| Compound | Space group | Case | Functional | Result |
|---|---|---|---|---|
| hcp Cu | P63/mmc | - | GFN1-xTB (tight binding) | lowest optical phonon at the zone centre (negative if imaginary) 66.40 cm⁻¹ |
| KLiTa2O6 | R3 | at 3 GPa | DFT (PBEsol) | calculated smallest direct gap 2.969 eV |
| ThPd2Ge2 | I4/mmm | - | DFT (PBEsol) | bulk modulus 145 GPa |
| Sn2S3Se | Ima2, orthorhombic | - | PBE+D3 | calculated band gap 0.74 eV |